First-principles data

According to r2SCAN, Pd3S (No. 82) has a Pd 4d projected DOS at the Fermi level (states/eV per Pd atom) of 0.24 and a S 3p projected DOS at the Fermi level (states/eV per S atom) of 0.31.